First-principles data

We ran r2SCAN with half a core hole on an O atom (neighbours Ga at 1.88 Å (which has 4 O), In at 1.99 Å (4 O), Zn at 2.01 Å (4 O)) in low-density non-crystalline InGaZnO4 (mass density 5.24 g/cm³) (melt-quench model no. 3, without defects, 1 eV smearing, energy calibration from the experimental ZnO peak position) (remark: not checked against measurements; a learned potential made the glass) and found that its peak cross-section of the O K-edge absorption (1st of 2 peaks) is 1.31 Mb and its peak cross-section of the O K-edge absorption (2nd of 2 peaks) is 0.57 Mb.